Calculated properties

At the LDA on r2SCAN+rVV10 geometries level, a free-standing (001) film of 6 cation layers cut from monoclinic (P21/c) ZrO2 (2×1 cell, bare, doped with 2 Dy for Zr and 1 O vacancy per 54 Å² cell, dopants in the second cation layer) (remark: the same calculation in r2SCAN+rVV10 missed its lab check; includes a lasting rearrangement of the host; includes the doped film's leaving its phase with the dopants in the middle) shows a segregation energy of Dy from the film's middle, negative if favorable of -0.124 eV per Dy.